Computed values

GFN1-xTB (tight binding) predicts that GaAl₂As₃ in P3m1 (+3.6% (0001) biaxial strain, out-of-plane dimension fixed) has an energy relative to the unstrained cell of 24.29 meV/atom and a mean in-plane stress, positive in tension of 4.384 GPa.

DFT (r2SCAN) gives ordered Ba₀.₅Ca₀.₅TiO₃ in Pmm2 (-1.2% (100) biaxial strain) an energy relative to the unstrained cell of 2.665 meV/atom and a mean in-plane stress, positive in tension of -2.995 GPa.

DFT-PBEsol gives Ba₂YNbO₆ in Fm3̄m (uniaxial strain ∥ [111]: -0.5%) an energy relative to the unstrained cell of 0.254 meV/atom and a uniaxial stress, positive in tension of -0.874 GPa.

SevenNet-l3i5 (machine-learned potential) predicts that MgCuAgZn₆ in Cm (+1.5% (010) biaxial strain, out-of-plane dimension fixed) has an energy relative to the unstrained cell of 3.349 meV/atom and a mean in-plane stress, positive in tension of 2.253 GPa.

DFT (r2SCAN) gives In₂Al₄P₅Sb in P3m1 (+1.5% (101̄0) biaxial strain, out-of-plane dimension fixed) an energy relative to the unstrained cell of 5.828 meV/atom and a mean in-plane stress, positive in tension of 2.582 GPa.

PET-MAD-S 1.6+D3(BJ) (machine-learned potential) gives Li4HF3 in Pm-3m (-1.5% uniaxial strain along [111]) an energy relative to the unstrained cell of 0.765 meV/atom and a uniaxial stress, positive in tension of -2.132 GPa.

DFT (r2SCAN) predicts that Cd₆SnS₃Se₄ in Cm (+2% (001) biaxial strain, out-of-plane dimension fixed) has an energy relative to the unstrained cell of 7.533 meV/atom and a mean in-plane stress, positive in tension of 2.870 GPa.

DFT-PBEsol gives ordered Cs₂Tl₂Te₂Se₀.₅S₀.₅ in P1̄ (-0.75% (001) biaxial strain) an energy relative to the unstrained cell of 0.317 meV/atom and a mean in-plane stress, positive in tension of -0.159 GPa.